Y<sub>3</sub>Ni<sub>6</sub>Ga<sub>2</sub> in Im-3m, #229, r2SCAN structure by DFT-HSE06 -> product ρλ of resistivity and mean free path (constant mean free path) 24.4 ×10⁻¹⁶ Ω m²
LuPt in Pnma, #62, r2SCAN structure, axes b < c < a by r²SCAN + spin-orbit coupling -> product ρλ of resistivity and mean free path (constant mean free path, along a) 16.4 ×10⁻¹⁶ Ω m², product ρλ of resistivity and mean free path (constant mean free path, along b) 13.0 ×10⁻¹⁶ Ω m², product ρλ of resistivity and mean free path (constant mean free path, along c) 25.6 ×10⁻¹⁶ Ω m², product ρλ of resistivity and mean free path (constant mean free path, from the conductivity's mean over directions) 16.9 ×10⁻¹⁶ Ω m²
Mg<sub>2</sub>Ni<sub>3</sub>P in R-3m, #166 by r²SCAN + spin-orbit coupling (remark: not checked against measurements) -> product ρλ of resistivity and mean free path (constant mean free path, along a) 16.7 ×10⁻¹⁶ Ω m², product ρλ of resistivity and mean free path (constant mean free path, along c) 6.00 ×10⁻¹⁶ Ω m², product ρλ of resistivity and mean free path (constant mean free path, averaged over directions) 10.5 ×10⁻¹⁶ Ω m²
HfBi<sub>2</sub> in Pnnm, #58, r2SCAN structure, axes c < a < b by DFT-r2SCAN (remark: without dispersion, so weakly bound layers or chains may lie too far apart) -> product ρλ of resistivity and mean free path (constant mean free path, along a) 127 ×10⁻¹⁶ Ω m², product ρλ of resistivity and mean free path (constant mean free path, along b) 56.4 ×10⁻¹⁶ Ω m², product ρλ of resistivity and mean free path (constant mean free path, along c) 61.6 ×10⁻¹⁶ Ω m², product ρλ of resistivity and mean free path (constant mean free path, from the conductivity's mean over directions) 71.7 ×10⁻¹⁶ Ω m²
YCo<sub>2</sub>B<sub>2</sub> in I4/mmm, #139, r2SCAN structure by DFT-r2SCAN -> product ρλ of resistivity and mean free path (constant mean free path, along a) 18.2 ×10⁻¹⁶ Ω m², product ρλ of resistivity and mean free path (constant mean free path, along c) 10.1 ×10⁻¹⁶ Ω m², product ρλ of resistivity and mean free path (constant mean free path, from the conductivity's mean over directions) 14.4 ×10⁻¹⁶ Ω m²
La<sub>3</sub>Tl<sub>5</sub> in Cmcm, #63, r2SCAN structure, axes b < a < c by r²SCAN + spin-orbit coupling -> product ρλ of resistivity and mean free path (constant mean free path, along a) 37.3 ×10⁻¹⁶ Ω m², product ρλ of resistivity and mean free path (constant mean free path, along b) 39.3 ×10⁻¹⁶ Ω m², product ρλ of resistivity and mean free path (constant mean free path, along c) 41.2 ×10⁻¹⁶ Ω m², product ρλ of resistivity and mean free path (constant mean free path, from the conductivity's mean over directions) 39.2 ×10⁻¹⁶ Ω m²
CaPdCd in Pnma, #62, r2SCAN structure, axes b < a < c by DFT-r2SCAN -> product ρλ of resistivity and mean free path (constant mean free path, along a) 17.2 ×10⁻¹⁶ Ω m², product ρλ of resistivity and mean free path (constant mean free path, along b) 14.4 ×10⁻¹⁶ Ω m², product ρλ of resistivity and mean free path (constant mean free path, along c) 15.3 ×10⁻¹⁶ Ω m², product ρλ of resistivity and mean free path (constant mean free path, from the conductivity's mean over directions) 15.6 ×10⁻¹⁶ Ω m²
YNi2Si2 in I4/mmm, r2SCAN structure by LAK -> product ρλ of resistivity and mean free path (constant mean free path, along a) 11.7 ×10⁻¹⁶ Ω m², product ρλ of resistivity and mean free path (constant mean free path, along c) 8.61 ×10⁻¹⁶ Ω m², product ρλ of resistivity and mean free path (constant mean free path, from the conductivity's mean over directions) 10.4 ×10⁻¹⁶ Ω m²
La<sub>4</sub>CoCd in F-43m, #216, r2SCAN structure by r²SCAN + spin-orbit coupling -> product ρλ of resistivity and mean free path (constant mean free path) 46.5 ×10⁻¹⁶ Ω m²
bcc Mo by DFT-PBEsol (remark: not checked against measurements) -> product ρλ of resistivity and mean free path (constant mean free path) 5.86 ×10⁻¹⁶ Ω m²
BaCu<sub>2</sub>P<sub>4</sub> in Fddd, #70, r2SCAN structure, axes a < b < c by DFT-PBEsol -> product ρλ of resistivity and mean free path (constant mean free path, along a) 65.3 ×10⁻¹⁶ Ω m², product ρλ of resistivity and mean free path (constant mean free path, along b) 57.6 ×10⁻¹⁶ Ω m², product ρλ of resistivity and mean free path (constant mean free path, along c) 68.0 ×10⁻¹⁶ Ω m², product ρλ of resistivity and mean free path (constant mean free path, from the conductivity's mean over directions) 63.3 ×10⁻¹⁶ Ω m²
A15 Zr<sub>3</sub>Hg, r2SCAN structure by DFT-r2SCAN -> product ρλ of resistivity and mean free path (constant mean free path) 16.4 ×10⁻¹⁶ Ω m²
NiH in Fm-3m, r2SCAN structure by LAK -> product ρλ of resistivity and mean free path (constant mean free path) 6.95 ×10⁻¹⁶ Ω m²
RbCu<sub>4</sub>S<sub>3</sub> in P4/mmm, #123, r2SCAN structure by r²SCAN + spin-orbit coupling -> product ρλ of resistivity and mean free path (constant mean free path, along a) 22.0 ×10⁻¹⁶ Ω m², product ρλ of resistivity and mean free path (constant mean free path, along c) 120 ×10⁻¹⁶ Ω m², product ρλ of resistivity and mean free path (constant mean free path, from the conductivity's mean over directions) 30.2 ×10⁻¹⁶ Ω m²
Li<sub>2</sub>AgIn in F-43m, #216 by RPBE (remark: not checked against measurements) -> product ρλ of resistivity and mean free path (constant mean free path) 10.3 ×10⁻¹⁶ Ω m²
Ni<sub>5</sub>Ga<sub>3</sub>Sn<sub>2</sub> in Cmcm, #63, r2SCAN structure, axes a < c < b by DFT-r2SCAN -> product ρλ of resistivity and mean free path (constant mean free path, along a) 9.11 ×10⁻¹⁶ Ω m², product ρλ of resistivity and mean free path (constant mean free path, along b) 15.5 ×10⁻¹⁶ Ω m², product ρλ of resistivity and mean free path (constant mean free path, along c) 18.6 ×10⁻¹⁶ Ω m², product ρλ of resistivity and mean free path (constant mean free path, from the conductivity's mean over directions) 13.2 ×10⁻¹⁶ Ω m²
CdI2-type NiTe<sub>2</sub>, r2SCAN structure by DFT-HSE06 (remark: without dispersion, so weakly bound layers or chains may lie too far apart) -> product ρλ of resistivity and mean free path (constant mean free path, along a) 16.0 ×10⁻¹⁶ Ω m², product ρλ of resistivity and mean free path (constant mean free path, along c) 16.0 ×10⁻¹⁶ Ω m², product ρλ of resistivity and mean free path (constant mean free path, from the conductivity's mean over directions) 16.0 ×10⁻¹⁶ Ω m²
L12 TiIr<sub>3</sub> in Pm-3m, #221 by TASK (remark: not checked against measurements) -> product ρλ of resistivity and mean free path (constant mean free path) 8.01 ×10⁻¹⁶ Ω m²
L12 CuAu<sub>3</sub> by r²SCAN + spin-orbit coupling (remark: not checked against measurements) -> product ρλ of resistivity and mean free path (constant mean free path) 11.0 ×10⁻¹⁶ Ω m²
A15 Nb3Pt in Pm-3n, r2SCAN structure by DFT-PBEsol (remark: the lattice has imaginary phonons at 295 K in one or more functionals) -> product ρλ of resistivity and mean free path (constant mean free path) 13.7 ×10⁻¹⁶ Ω m²
LiB in P6<sub>3</sub>/mmc, #194 by TASK (remark: not checked against measurements; the lattice has imaginary phonons at 295 K in one or more functionals) -> product ρλ of resistivity and mean free path (constant mean free path, along a) 72.4 ×10⁻¹⁶ Ω m², product ρλ of resistivity and mean free path (constant mean free path, along c) 6.78 ×10⁻¹⁶ Ω m², product ρλ of resistivity and mean free path (constant mean free path, averaged over directions) 17.1 ×10⁻¹⁶ Ω m²
H-phase Ti<sub>2</sub>AlN by TASK (remark: not checked against measurements) -> product ρλ of resistivity and mean free path (constant mean free path, along a) 13.2 ×10⁻¹⁶ Ω m², product ρλ of resistivity and mean free path (constant mean free path, along c) 14.4 ×10⁻¹⁶ Ω m², product ρλ of resistivity and mean free path (constant mean free path, averaged over directions) 13.6 ×10⁻¹⁶ Ω m²
YNiIn<sub>2</sub> in Cmcm, #63, r2SCAN structure, axes a < c < b by r²SCAN + spin-orbit coupling -> product ρλ of resistivity and mean free path (constant mean free path, along a) 14.3 ×10⁻¹⁶ Ω m², product ρλ of resistivity and mean free path (constant mean free path, along b) 22.3 ×10⁻¹⁶ Ω m², product ρλ of resistivity and mean free path (constant mean free path, along c) 25.3 ×10⁻¹⁶ Ω m², product ρλ of resistivity and mean free path (constant mean free path, from the conductivity's mean over directions) 19.4 ×10⁻¹⁶ Ω m²
BaRh3Pb6 in Cmcm, r2SCAN structure, axes c < a < b by DFT-PBEsol -> product ρλ of resistivity and mean free path (constant mean free path, along a) 28.7 ×10⁻¹⁶ Ω m², product ρλ of resistivity and mean free path (constant mean free path, along b) 141 ×10⁻¹⁶ Ω m², product ρλ of resistivity and mean free path (constant mean free path, along c) 13.8 ×10⁻¹⁶ Ω m², product ρλ of resistivity and mean free path (constant mean free path, from the conductivity's mean over directions) 26.3 ×10⁻¹⁶ Ω m²
ZrCuSiP in P4/nmm, #129, r2SCAN structure by DFT-r2SCAN -> product ρλ of resistivity and mean free path (constant mean free path, along a) 26.2 ×10⁻¹⁶ Ω m², product ρλ of resistivity and mean free path (constant mean free path, along c) 56.9 ×10⁻¹⁶ Ω m², product ρλ of resistivity and mean free path (constant mean free path, from the conductivity's mean over directions) 31.9 ×10⁻¹⁶ Ω m²
LiRh2Ge in Fm-3m, r2SCAN structure by r²SCAN + spin-orbit coupling -> product ρλ of resistivity and mean free path (constant mean free path) 11.1 ×10⁻¹⁶ Ω m²
Y<sub>2</sub>Pd<sub>2</sub>In in P4/mbm, #127, r2SCAN structure by DFT-PBEsol -> product ρλ of resistivity and mean free path (constant mean free path, along a) 19.8 ×10⁻¹⁶ Ω m², product ρλ of resistivity and mean free path (constant mean free path, along c) 14.6 ×10⁻¹⁶ Ω m², product ρλ of resistivity and mean free path (constant mean free path, from the conductivity's mean over directions) 17.7 ×10⁻¹⁶ Ω m²
Hf2CuSi4 in Cmcm, r2SCAN structure, axes c < a < b by LAK -> product ρλ of resistivity and mean free path (constant mean free path, along a) 16.1 ×10⁻¹⁶ Ω m², product ρλ of resistivity and mean free path (constant mean free path, along b) 51.5 ×10⁻¹⁶ Ω m², product ρλ of resistivity and mean free path (constant mean free path, along c) 19.9 ×10⁻¹⁶ Ω m², product ρλ of resistivity and mean free path (constant mean free path, from the conductivity's mean over directions) 22.8 ×10⁻¹⁶ Ω m²
KNb4O6 in P4/mmm, r2SCAN structure by DFT-HSE06 -> product ρλ of resistivity and mean free path (constant mean free path, along a) 24.3 ×10⁻¹⁶ Ω m², product ρλ of resistivity and mean free path (constant mean free path, along c) 21.2 ×10⁻¹⁶ Ω m², product ρλ of resistivity and mean free path (constant mean free path, from the conductivity's mean over directions) 23.2 ×10⁻¹⁶ Ω m²
Rb<sub>3</sub>Cu<sub>8</sub>S<sub>6</sub> in C2/m, #12, r2SCAN structure, axes b < c < a by DFT-HSE06 -> product ρλ of resistivity and mean free path (constant mean free path, from the conductivity's mean over directions) 51.0 ×10⁻¹⁶ Ω m²
NiCuSb2 in P-3m1 by DFT-r2SCAN (remark: not checked against measurements) -> product ρλ of resistivity and mean free path (constant mean free path, along a) 10.3 ×10⁻¹⁶ Ω m², product ρλ of resistivity and mean free path (constant mean free path, along c) 15.6 ×10⁻¹⁶ Ω m², product ρλ of resistivity and mean free path (constant mean free path, averaged over directions) 11.6 ×10⁻¹⁶ Ω m²
Li2La2Ge3 in Cmcm, r2SCAN structure, axes a < c < b by r²SCAN + spin-orbit coupling -> product ρλ of resistivity and mean free path (constant mean free path, along a) 63.0 ×10⁻¹⁶ Ω m², product ρλ of resistivity and mean free path (constant mean free path, along b) 180 ×10⁻¹⁶ Ω m², product ρλ of resistivity and mean free path (constant mean free path, along c) 62.8 ×10⁻¹⁶ Ω m², product ρλ of resistivity and mean free path (constant mean free path, from the conductivity's mean over directions) 80.3 ×10⁻¹⁶ Ω m²